- amorphous SiO2 with 4.1 OH per nm², reaction O-H* + Ru(EtCp)2 → O-Ru(EtCp)* + EtCpH (Ru(EtCp)2 = bis(ethylcyclopentadienyl)ruthenium) at a full inhibitor layer of (3-aminopropyl)triethoxysilane (bound by APTES + H* → SiC7H18NO2* + C2H6O; 1.4 per nm²), less one molecule per cell,, 1.45 nm² cell, gas at 10 Pa: transition-state theory on HSE06-D3(BJ)//r2SCAN+rVV10 (remark: not checked against measurements; one patch of a glass that a learned potential made; the product can fall back, so it assumes a further step that takes 1 s; the slab has a lower form; with estimated vibrations) log10 of the net rate per site in s⁻¹, ignoring competing reactions (150 °C) -20.8, log10 of the net rate per site in s⁻¹, ignoring competing reactions (250 °C) -17.1, log10 of the net rate per site in s⁻¹, ignoring competing reactions (350 °C) -14.8
- AlN (aluminum nitride), Pd substitutional on Al: DD-RSH-CAM zero phonon line (electron capture at charge 0) 3.43 eV, relaxation energy (electron capture at charge 0) 0.62 eV, mean phonon energy (electron capture at charge 0) 86 meV, lower bound on the Huang Rhys factor (electron capture at charge 0) 7.2, classical barrier to nonradiative capture (electron capture at charge 0) 3.17 eV, emission peak if radiative (electron capture at charge 0) 2.81 eV
- aqueous Ge–H oxidation of GeH3-H with peracetic acid as the oxidant, one-step oxidation, [etchant] = 1 M, 3 extra explicit H2O: r2SCAN-D4/SMD//B3LYP-D4 (remark: this method missed its lab check; the change with temperature is unreliable; B3LYP-D4 and ωB97M-V disagree, so the saddle may be misplaced; ωB97M-V's barriers for Ge and SiGe are far above those from measured etch rates) log10 of the Eyring rate per bond in s⁻¹ (80 °C, 1 mol/L of etchant) 1.2
- SiCl2I2* → SiCl2I* + I* on the Si-terminated C54-TiSi2(111) surface: RPBE//rev-vdW-DF2 (remark: not checked against measurements) reaction energy (each species adsorbed separately) -0.97 eV
- amorphous indium gallium zinc oxide with an atomic ratio of In:Ga:Zn = 2:3:1, O atom (bonded to 1 In and 2 Ga; 3.00 Å from the defect) at an O vacancy (charge +2; the missing O was bonded to 1 In, 1 Ga and 1 Zn; nearest metals In at 2.8 Å, Zn at 2.9 Å, Ga at 3.1 Å, In at 3.3 Å and Ga at 3.5 Å): HSE06 on r2SCAN geometries (remark: such values missed their lab check; a learned potential made the glass; includes a lasting rearrangement of the glass) quadrupole coupling C_Q of ¹⁷O 6.53 MHz
- amorphous indium gallium zinc oxide with an atomic ratio of In:Ga:Zn = 1:1:4, Zn atom (bonded to 5 O; 3.97 Å from the defect) at interstitial H (charge +1; as a hydroxyl; nearest metals Ga at 2.5 Å, Zn at 2.5 Å, Zn at 2.6 Å, Zn at 2.7 Å and In at 2.8 Å): r²SCAN (remark: such values missed their lab check; a learned potential made the glass) quadrupole coupling C_Q of ⁶⁷Zn -7.8 MHz, field-gradient asymmetry η 0.74
- W_In with added H near the a-Al2O3/a-In3GaZn2O8 interface, distance from interface 1 into the amorphous In3GaZn2O8: 2.5 Å: TASK (remark: one site in one model; shallow levels aren't counted; includes a wider rearrangement of the stack; its depth differs with its charge) stable charge across the gap of amorphous In3GaZn2O8 4 e
- Be and Sn co-doped wurtzite AlN (8.33% and 8.33% of cation sites, respectively), fully relaxed, single Al40Be4Sn4N48 SQS: r2SCAN+rVV10 longitudinal sound speed along c at open circuit 10.12 km/s
- tetragonal-phase MoSi2(110) / TiN(111) (Ti-terminated) coincidence interface containing interstitial H, 1 solute per 0.71 nm², 4:9 surface unit cell match, twist angle 0.1°, TiN strain 0.9% and 0.6%: RPBE (remark: not checked against measurements; an idealized interface, with no sites tried inside the TiN) segregation energy from an interstitial site in bulk MoSi2 (negative if bound) (most stable site) -1.28 eV
- a single Ni adatom on Ag(111): r2SCAN+rVV10 (remark: this method missed its lab check on metal adatoms) adsorption energy from the free atom (negative if bound) -2.611 eV
- adsorbate-free Mo(110), surface Mo atom (bonded to 10 Mo, and to Cl and Si of the adsorbate; 0.1 Å above the adsorbate-free surface's top heavy atom) beside the adsorbed product of the step SiCl4 → SiCl3* + Cl*, surface coverage 0.89 nm⁻²: PBEsol ΔSCF on r2SCAN+rVV10 geometries (remark: its lab check passed, but had no case like this; the product may have lower forms) core-level Mo 3d5/2 binding energy (from the Fermi level, calibrated to one measured line) 227.83 eV, core-level Mo 3d5/2 binding-energy shift (relative to the substrate's own line) -0.06 eV
- gaseous COF2, name: carbonyl fluoride: ωB97M-V//ωB97X-D3(BJ) (remark: not checked against measurements) adiabatic electron affinity 0.01 eV, anion vertical detachment energy 2.00 eV